Simulation summary

LDA against the same mixture relaxed again predicts that cubic Zn₇Mo (Fm3̄m) (compare: mixture) has a LDA energy relative to the mixture of competing phases of 18 meV atom⁻¹.
a learned potential, at 300 K with vibrations, on a structure that the potential relaxed and DFT didn't gives Ni2HfSb (P63/mmc) a vibrationally corrected equilibrium volume at 300 K (machine learning interatomic potential) of 15.64 Å^3/atom.
the relaxation of a second structure type (r2SCAN) predicts that rhombohedral MgCaS₂ (R3̄m) has a DFT band gap change on transformation to the chalcopyrite structure of 0.88 eV and a relative volume change on going to the chalcopyrite phase of 30.7 %.
r2SCAN gives double perovskite OsInSr₂O₆ a magnetic moment per atom of 0.00 μ_B/atom.
r2SCAN+U gives cubic VSrO₃ a formation energy per atom of -2.94 eV atom⁻¹.
r2SCAN+U gives Ni3O4 (Cmmm) a formation energy per atom of -1.06 eV atom⁻¹.
r2SCAN+U gives hexagonal Mo₃Ni₂O₈ (P6₃mc) (remark: not an altermagnet) a degree of spin polarisation of a current flowing in the best direction of 0.00 %, a max. AM spin splitting of 0.00 eV and an average AM spin splitting of 0.000 eV.
derived from r2SCAN and from the RPA on formation and cohesion (on r2SCAN's orbitals) gives tetragonal MgC₂ (P4₂/mnm) a discrepancy in energy of formation between the random-phase approximation and the exchange-correlation functional of 0.13 eV atom⁻¹.